- tetragonal Ni₃IrHf₂Si₄ [P4̄m2, tetragonal], substitutional Zr on the Hf site, 1 in every 8 substituted: GGA-PBEsol ΔE_sub -0.35 eV
- monoclinic PdPtTe₂Se₂ [P2₁/c, monoclinic], substitutional P on the Se site, 1 in every 8 substituted: r2SCAN+rVV10 (remark: doubtful) ΔE_sub 0.15 eV
- monoclinic Al₃In₂ScN₆ [Cm, monoclinic], substitutional Cd on the Al site (site 2 of 3), 1 in every 9 substituted: HSE (remark: doubtful: it includes the strain energy of another functional's geometry) ΔE_sub 6.11 eV
- natisite-type TiNa₂GeO₅, substitutional Sb on the Ge site, 1 in every 4 substituted: BEEF-vdW (remark: doubtful: it includes the strain energy of another functional's geometry) ΔE_sub 2.59 eV
- cubic AlCu₂Ti [Fm3̄m, cubic], substitutional Ca on the Ti site, 1 in every 8 substituted: SevenNet-0 (machine-learned potential) ΔE_sub 0.42 eV
- cubic Cu₃AsS₄ [P4̄3m, cubic], substitutional Sc on the As site, 1 in every 4 substituted: r²SCAN ΔE_sub -4.31 eV
- monoclinic Sn₄Ge₄S₃Se₅ [Pm, monoclinic], substitutional Cl on the Se site (site 4 of 5), 1 in every 10 substituted: PET-OMat-S (machine-learned potential) (remark: doubtful: it includes the strain energy of another functional's geometry) ΔE_sub -0.48 eV
- CuAu-type PtNi, substitutional Al on the Ni site, 1 in every 16 substituted: SevenNet-l3i5 (machine-learned potential) ΔE_sub -2.39 eV
- C54 TiSi₂ [Fddd, orthorhombic], substitutional Rh on the Ti site, 1 in every 12 substituted: PET-MAD-S 1.6 (machine-learned potential) ΔE_sub 0.97 eV
- cubic Hf₃La₂O₉ [I23, cubic], substitutional Sc on the Hf site, 1 in every 6 substituted: HSE (remark: doubtful: it includes the strain energy of another functional's geometry) ΔE_sub 3.37 eV
- NaLaHf2O6 [Imm2], Zr substituting for Hf, 1 in 8: r²SCAN (remark: doubtful) ΔE_sub 0.28 eV
- cubic SnZr₃ [Pm3̄m, cubic], substitutional In on the Sn site, 1 in every 8 substituted: DFT-LDA (remark: doubtful: it includes the strain energy of another functional's geometry) ΔE_sub 0.40 eV
- tetragonal AgCa₂ [I4/mmm, tetragonal], substitutional Li on the Ag site, 1 in every 9 substituted: rMS-RPBEl (remark: doubtful: it includes the strain energy of another functional's geometry) ΔE_sub 0.62 eV
- tetragonal Al₆Co₅Rh [P4/mmm, tetragonal], substitutional Sn on the Al site (site 1 of 3), 1 in every 24 substituted: PET-OMat-S (machine-learned potential) ΔE_sub 1.86 eV
- CaIrO3 [Cmcm], Cl substituting for O (4-fold site), 1 in 18: GGA-PBEsol ΔE_sub 2.76 eV
- Sr2CaCu2 [P4/mbm], Cd substituting for Ca, 1 in 6: r2SCAN+SOC (remark: doubtful: it includes the strain energy of another functional's geometry) ΔE_sub -0.35 eV
- rhombohedral IrSr₃LiO₆ [R3̄c, rhombohedral], substitutional Na on the Sr site, 1 in every 12 substituted: r²SCAN ΔE_sub 3.21 eV
- Cd2ZnSSe2 [P3m1], Al substituting for Zn, 1 in 4: SCAN+rVV10 (remark: doubtful: it includes the strain energy of another functional's geometry) ΔE_sub 0.56 eV
- orthorhombic Ga₄CuNi [Fmmm, orthorhombic], substitutional Zn on the Ni site, 1 in every 4 substituted: DFT-LDA (remark: doubtful: it includes the strain energy of another functional's geometry) ΔE_sub 1.19 eV
- tetragonal SnHgNa₂Se₄ [I4̄, tetragonal], substitutional Ag on the Hg site, 1 in every 4 substituted: HSE ΔE_sub 1.22 eV
- monoclinic NaC₂O₂ [P2₁/c, monoclinic], substitutional K on the Na site, 1 in every 8 substituted: SevenNet-l3i5+D3(BJ) (machine-learned potential) ΔE_sub -0.09 eV
- MgCu2SiSTe3 [Cm], Bi substituting for Te (site 1 of 2), 1 in 12: DFT-LDA (remark: doubtful: it includes the strain energy of another functional's geometry) ΔE_sub 1.42 eV
- LiNbO3-type MgTiO3 [R3c], Te substituting for Mg, 1 in 8: HSE (remark: doubtful: it includes the strain energy of another functional's geometry) ΔE_sub 8.80 eV
- monoclinic In₂PAs [Cm, monoclinic], substitutional Se on the P site (site 1 of 4), 1 in every 8 substituted: HSE (remark: doubtful: it includes the strain energy of another functional's geometry) ΔE_sub 0.28 eV